Computed values

Mo(P) in tetragonal H4IP (P4/nmm) (1 in 8) was studied in revTPSS, where its calculated maximum gap around the Fermi energy equals 1.457 eV and its calculated ε(lowest unoccupied) − ε(highest occupied) equals 1.457 eV. K2LiAlH6 (Fm-3m) was studied in RS-DDH, where its calculated maximum gap around the Fermi energy equals 4.391 eV and its calculated ε(lowest unoccupied) − ε(highest occupied) equals 4.391 eV. Within HSE, V(Sr) (q = 0) (site 1 of 2) in monoclinic InLaSr2Te4 (P2/m) (32-atom cell) (remark: doubtful: the moment doesn't fit the electron count, so bands are partly filled on this k-mesh) is found to have a calculated maximum gap around the Fermi energy of 0.219 eV, a calculated ε(lowest unoccupied) − ε(highest occupied) of 0.000 eV, a net magnetic moment of the simulation cell (spin only) of 1 Bohr magnetons and a max. atomic spin moment ms of 0.128 Bohr magnetons. A neutral Zn vacancy in Sn2ZnO3 (Pmn21) (24-atom cell) was studied in rVV10, where its calculated maximum gap around the Fermi energy equals 0.523 eV and its calculated ε(lowest unoccupied) − ε(highest occupied) equals 0.000 eV. Within HSE, Pb(In) in rhombohedral Cd3InO6Sc (R3m) (1 in 4) is found to have a calculated maximum gap around the Fermi energy of 0.638 eV and a calculated ε(lowest unoccupied) − ε(highest occupied) of 0.000 eV. Within HSE, V(O) (q = 0) (4-fold site) in orthorhombic O6PdPt2Sr (Cmmm) (30-atom cell) is found to have a calculated maximum gap around the Fermi energy of 0.647 eV and a calculated ε(lowest unoccupied) − ε(highest occupied) of 0.647 eV. tetragonal Ba3O5Si (I4/mcm) was studied in HSE, where its calculated maximum gap around the Fermi energy equals 5.012 eV and its calculated ε(lowest unoccupied) − ε(highest occupied) equals 5.012 eV. tetragonal AlGaS4Sr (P4/nbm) was studied in M05-2X, where its calculated maximum gap around the Fermi energy equals 6.401 eV and its calculated ε(lowest unoccupied) − ε(highest occupied) equals 6.401 eV. Within HSE, Hg2Zn2S3Se (Pm) is found to have a calculated maximum gap around the Fermi energy of 1.270 eV and a calculated ε(lowest unoccupied) − ε(highest occupied) of 1.270 eV. La substituting for Y in LiYF4 (I41/a) (1 in 4) was studied in r2SCAN0, where its calculated maximum gap around the Fermi energy equals 11.31 eV and its calculated ε(lowest unoccupied) − ε(highest occupied) equals 11.31 eV. In experiments on undoped LiYF4 (scheelite, I41/a), the band gap is 10.0 eV. Ge(As) (site 3 of 6) in trigonal Al3As6B2Ga (P3m1) (1 in 24) was studied in DSH, where its calculated maximum gap around the Fermi energy equals 0.528 eV and its calculated ε(lowest unoccupied) − ε(highest occupied) equals 0.000 eV. Ca(i) (q = 0) in monoclinic CaK2S4Sn2 (C2/m) (27-atom cell) was studied in GGA-PBEsol, where its calculated maximum gap around the Fermi energy equals 1.122 eV and its calculated ε(lowest unoccupied) − ε(highest occupied) equals 1.122 eV.